DFT results

MACE-MPA-0+D3(BJ) (machine-learned potential) predicts that Rb₃K₅Pd₄S₄Se₄ (space group P1) has a shear modulus (VRH average) of 15.07 GPa, an E_Hill of 38.95 GPa, a frequency of the highest optical mode at Γ in the computed cell of 318.7 cm⁻¹, a Rb₂PdSSe–K₂PdSSe mixing energy (Cm endmembers as reference) of 5.956 meV/atom, a Poisson's ratio (Hill) of 0.293 and a polycrystalline P-wave velocity of 3.477 km s⁻¹.

PET-OMAD-S (machine-learned potential) gives Ba8Cu5AuZn2 (space group Fmm2) (remark: doubtful: it relaxed to a cell whose proportions differ from the given one's by over 8%) a shear modulus (VRH average) of 9.51 GPa, an E_Hill of 24.90 GPa, a frequency of the highest optical mode at Γ in the computed cell of 153.0 cm⁻¹, a Poisson's ratio (Hill) of 0.309, a polycrystalline P-wave velocity of 2.429 km s⁻¹ and a speed of sound (shear waves, polycrystal) of 1.276 km s⁻¹.

EAM (force field) predicts that the Ag-Cu compound Ag₅Cu₃ (space group I4mm) has a shear modulus (VRH average) of 40.66 GPa, an E_Hill of 110.3 GPa, a single-crystal elastic constant C11 of 163.1 GPa, a single-crystal elastic constant C12 of 119.7 GPa, a single-crystal elastic constant C13 of 111.2 GPa and a single-crystal elastic constant C33 of 151.2 GPa.

DFT (PBEsol) predicts that Cs3K2LiBi2 (space group R-3m) has a shear modulus (VRH average) of 6.33 GPa, an E_Hill of 16.02 GPa, a single-crystal elastic constant C11 of 24.67 GPa, a single-crystal elastic constant C12 of 7.89 GPa, a single-crystal elastic constant C13 of 2.36 GPa and a single-crystal elastic constant C33 of 27.82 GPa.

SevenNet-l3i5 (machine-learned potential) predicts that scandium palladium platinum silicide (Sc₂Pd₅PtSi) (space group Cm) has a shear modulus (VRH average) of 25.12 GPa, an E_Hill of 70.94 GPa, a frequency of the highest optical mode at Γ in the computed cell of 417.8 cm⁻¹, a Poisson's ratio (Hill) of 0.412, a polycrystalline P-wave velocity of 4.252 km s⁻¹ and a speed of sound (shear waves, polycrystal) of 1.647 km s⁻¹.

SevenNet-0 (machine-learned potential) gives Sr5Bi2O2 (space group P4/mmm) a shear modulus (VRH average) of 12.60 GPa, an E_Hill of 34.10 GPa, a single-crystal elastic constant C11 of 54.85 GPa, a single-crystal elastic constant C12 of 49.71 GPa, a single-crystal elastic constant C13 of 22.77 GPa and a single-crystal elastic constant C33 of 54.96 GPa.

PET-OMAD-S (machine-learned potential) gives MgLa₃Pt₂AuIn₂ (space group Amm2) a shear modulus (VRH average) of 21.35 GPa, an E_Hill of 58.72 GPa, a Poisson's ratio (Hill) of 0.375, a polycrystalline P-wave velocity of 3.295 km s⁻¹, a speed of sound (shear waves, polycrystal) of 1.473 km s⁻¹ and an elastic-constant Debye temperature TD of 172.5 K.

PET-MAD-S 1.6 (machine-learned potential) predicts that Al4Sb3P (space group P-43m) has a shear modulus (VRH average) of 31.24 GPa, an E_Hill of 79.10 GPa, an AlP–AlSb mixing energy (F-43m endmembers as reference) of 53.98 meV/atom, a Poisson's ratio (Hill) of 0.266, a HV (empirical estimate) of 4.717 GPa and a polycrystalline P-wave velocity of 5.031 km s⁻¹.

EAM (force field) gives the Mo-Co-Ni compound MoCo₃Ni₄ (space group I4/mmm) a shear modulus (VRH average) of 49.45 GPa, an E_Hill of 134.6 GPa, a single-crystal elastic constant C11 of 178.8 GPa, a single-crystal elastic constant C12 of 159.2 GPa, a single-crystal elastic constant C13 of 149.9 GPa and a single-crystal elastic constant C33 of 181.8 GPa.

r2SCAN meta-GGA predicts that sodium silver thallium sulfide (NaAg₂Tl₃S₆) (space group C2/m) has a shear modulus (VRH average) of 18.14 GPa, an E_Hill of 48.76 GPa, a frequency of the highest optical mode at Γ in the computed cell of 251.3 cm⁻¹, an AgTlS₂–NaTlS₂ mixing energy (R-3m endmembers as reference) of 2.690 meV/atom, a Poisson's ratio (Hill) of 0.344 and a polycrystalline P-wave velocity of 3.356 km s⁻¹.

Stillinger-Weber (force field) predicts that Cd₄ZnSe₂S₃ (space group P1) has a shear modulus (VRH average) of 36.58 GPa, an E_Hill of 91.79 GPa, a frequency of the highest optical mode at Γ in the computed cell of 417.5 cm⁻¹, a Cd₄ZnS₅–Cd₄ZnSe₅ mixing energy (I-4 endmembers as reference) of 3.224 meV/atom, a Poisson's ratio (Hill) of 0.255 and a polycrystalline P-wave velocity of 4.654 km s⁻¹.

PET-OMat-S (machine-learned potential) predicts that the Zr-Sn-Fe-Ni compound Zr₂Sn₂FeNi (space group P42₁2) has a shear modulus (VRH average) of 59.84 GPa, an E_Hill of 152.8 GPa, a single-crystal elastic constant C11 of 184.6 GPa, a single-crystal elastic constant C12 of 49.11 GPa, a single-crystal elastic constant C13 of 92.06 GPa and a single-crystal elastic constant C33 of 207.0 GPa.

EAM (force field) gives the W-Ni-Pt-Cu compound WNi₅PtCu₅ (space group Cm) (remark: doubtful: it relaxed to a cell whose proportions differ from the given one's by over 8%) a shear modulus (VRH average) of 52.46 GPa, an E_Hill of 142.2 GPa, a frequency of the highest optical mode at Γ in the computed cell of 291.6 cm⁻¹, a WPt₆Cu₅–WNi₆Cu₅ mixing energy (Cmmm endmembers as reference) of -13.10 meV/atom, a Poisson's ratio (Hill) of 0.355 and a polycrystalline P-wave velocity of 4.470 km s⁻¹.

PET-OMAD-S+D3(BJ) (machine-learned potential) predicts that cadmium niobium vanadium oxide (CdNbVO₆) (space group Amm2) has a shear modulus (VRH average) of 10.94 GPa, an E_Hill of 31.05 GPa, a frequency of the highest optical mode at Γ in the computed cell of 1050 cm⁻¹, a Poisson's ratio (Hill) of 0.420, a polycrystalline P-wave velocity of 4.688 km s⁻¹ and a speed of sound (shear waves, polycrystal) of 1.745 km s⁻¹.

MACE-MPA-0 (machine-learned potential) gives Ta3Nb5Co8 (space group Cm) a shear modulus (VRH average) of 56.26 GPa, an E_Hill of 155.1 GPa, a frequency of the highest optical mode at Γ in the computed cell of 221.2 cm⁻¹, a TaCo–NbCo mixing energy (Cmcm endmembers as reference) of 0.577 meV/atom, a Poisson's ratio (Hill) of 0.379 and a polycrystalline P-wave velocity of 5.191 km s⁻¹.

MACE-MPA-0 (machine-learned potential) predicts that Mn₄Ru₈SbAs₃ (space group Pm-3m) has a shear modulus (VRH average) of 72.56 GPa, an E_Hill of 196.3 GPa, a frequency of the highest optical mode at Γ in the computed cell of 240.8 cm⁻¹, a MnRu₂Sb–MnRu₂As mixing energy (Fm-3m endmembers as reference) of 4.289 meV/atom, a Poisson's ratio (Hill) of 0.352 and a polycrystalline P-wave velocity of 5.619 km s⁻¹.